Simulation summary

* wurtzite AlN, Sn-on-Al substitution, charge +1, no free-carrier scattering, 1e20 defects/cm³, 300 K, relaxation-time approximation: r2SCAN + T-matrix and Boltzmann transport (remark: this method missed its lab check on dopants that give free carriers; the defect's scattering is probably a little low) frequency up to which the spectral thermal conductivity integrates to 50% of κ_lat 6.3 THz, phonon mean free path (MFP) at which cumulative κ reaches 50% of the total 76 nm
* gaseous RuCpH(CO)2, name: dicarbonyl(cyclopentadienyl)hydridoruthenium: B2GP-PLYP-D3(BJ)//ωB97X-D3(BJ) (remark: not checked against measurements) IE_v 8.53 eV, IE_ad 7.93 eV
* periclase (MgO), O vacancy defect paired with an O vacancy defect, charge +1, spin 1/2, about D2h symmetry, nucleus: O with 6 Mg at 2.09 to 2.13 Å, 2.09 Å from the atom with the most spin, mean of 2 alike: hybrid DFT (HSE06) ¹⁷O principal hyperfine coupling constant (smallest in magnitude) -9.30 MHz, intermediate-magnitude principal value of the ¹⁷O hyperfine tensor -9.32 MHz, oxygen-17 hyperfine interaction tensor eigenvalue farthest from zero -16.4 MHz, A_iso^core(¹⁷O) 1.72 MHz
* the Σ41 (910)[001] symmetric tilt grain boundary in fcc Rh: RPBE (remark: the same calculation in r2SCAN missed its lab check) GBE (grain boundary energy) 1.316 J/m^2
* a-InGaZnO4 (cooling rate 270 K/ps), In atom (bonded to 6 O; to 5 O without the defect; 3.50 Å from the defect) at an O vacancy holding two H (charge +2; as one H on metal and a hydroxyl; the missing O was bonded to 2 Ga and 1 Zn; nearest metals Ga at 1.8 Å, Zn at 1.9 Å, Ga at 2.4 Å, In at 2.8 Å and Zn at 3.6 Å): HSE06 on r2SCAN geometries (remark: such values missed their lab check, which had only other elements; a learned potential made the glass; includes a lasting rearrangement of the glass) ¹¹⁵In C_Q -293 MHz
* amorphous Al2O3 with 7.2 OH per 100 Å² of surface, reaction InMe3 → InC2H6* + CH3* (InMe3 = trimethylindium), 1.11 nm² cell, gas at 10 Pa: transition-state theory on ωB97M-V//r2SCAN+rVV10 (remark: r2SCAN+rVV10 missed its lab check on sticking probabilities; includes a surface proton's move; one patch of a glass that a learned potential made; the product can fall back, so it assumes a further step that takes 1 s; the slab has a lower form) log10 of the site-normalized net reaction rate in s⁻¹ at 150 °C, with competing channels neglected 0.5, log10 of the site-normalized net reaction rate in s⁻¹ at 250 °C, with competing channels neglected -1.8, log10 of the site-normalized net reaction rate in s⁻¹ at 350 °C, with competing channels neglected -4.0, log10 of the site-normalized net reaction rate in s⁻¹ at 450 °C, with competing channels neglected -5.5
* a-InGaZnO (In:Ga:Zn = 2:3:1), O atom (neighbours Ga at 1.86 Å (which has 4 O), Ga at 1.91 Å (4 O), Ga at 1.94 Å (3 O); 2.65 Å from the defect) at an O vacancy (charge +1; the missing O was bonded to 2 In and 1 Ga; nearest metals Ga at 1.8 Å, In at 2.5 Å, In at 2.5 Å, Zn at 2.9 Å and Ga at 3.0 Å): HSE06 on r2SCAN geometries (remark: not checked against measurements; a learned potential made the glass; it may ionize in a larger cell; this form is never the stable one in HSE06) isotropic ¹⁷O hyperfine constant a_iso -79.9 MHz, smallest-magnitude ¹⁷O A-tensor principal component -71.3 MHz, intermediate-magnitude principal value of the ¹⁷O hyperfine tensor -71.9 MHz, ¹⁷O HFC tensor principal value of greatest magnitude -96.5 MHz
* β-Si3N4(0001) surface with 6.0 NH2/nm² and 6.0 NH/nm², reaction N-H* + MoF6 → N-MoF5* + HF (first ligand exchange), 1.50 nm² cell: transition-state theory on r2SCAN+rVV10 (remark: this method missed its lab check on barriers; a lower path may exist) lg(r/s⁻¹) per free surface site, gas → TS, 1 Torr, 200 °C 1.4, lg(r/s⁻¹) per free surface site, gas → TS, 1 Torr, 300 °C 1.2, lg(r/s⁻¹) per free surface site, gas → TS, 1 Torr, 400 °C 1.2, log10 k_ads→TS (k in s⁻¹) at 100 °C 0.1, log10 k_ads→TS (k in s⁻¹) at 200 °C 2.7, log10 k_ads→TS (k in s⁻¹) at 300 °C 4.5
* 4H-SiC, Sc-on-Si substitution paired with a native C interstitial, 4H polytype, charge -1, Cs symmetry: DFT (r2SCAN) bond length r(C–C) in the defect center 1.352 Å, total magnetic moment (spin contribution) 0 Bohr magnetons
* perovskite (SrTiO3)_8 containing 1 Ti-site Sc and 1 O-site F, lowest arrangement found, stress-free, space group Cm: r2SCAN+rVV10 (remark: not checked against measurements) avg. bond distance for Sr 2.728 Å, minimum bond length around Sr 2.495 Å, Sr effective coordination number 10.9, largest Sr displacement magnitude u_max from ideal positions 0.14 Å, avg. bond distance for Ti 1.948 Å, minimum bond length around Ti 1.791 Å
* the gas-phase dissociative electron attachment e⁻ + HfCl4(AsH3) → HfCl3(AsH3)⁻ + Cl: PBE0-D3(BJ)//ωB97X-D3(BJ) (remark: not checked against measurements; a ground state's spin is unsure) minimum energy thermochemically required for the reaction at 0 K 4.07 eV
* gas-phase reaction AlCl(NMe2)2 → Al(NMe2)2 + Cl: a collision-limit estimate on PBE0-D3(BJ) (remark: not checked against measurements) upper-limit estimate of log10(k∞ / s⁻¹) at T = 200 °C -37.8, upper-limit estimate of log10(k∞ / s⁻¹) at T = 300 °C -28.2, upper-limit estimate of log10(k∞ / s⁻¹) at T = 400 °C -21.5